When a neutral zinc-site vacancy (site 1 of 4) in trigonal AgZn7Ga4 (P-3m1, no. 164) (48-atom cell, μ_i = μ_i(pure element)) is calculated with DFT (PBEsol) (remark: doubtful: the cell may not be fully relaxed), the E_form is 0.4 eV.
When lanthanum-site lutetium (site 2 of 2) in monoclinic La3Pt2Ge4 (C2/m, no. 12) (doped with 11.1% lutetium) is calculated with DFT-LDA, the density of states within about 0.4 eV of the Fermi energy is 0.554 states/eV per atom.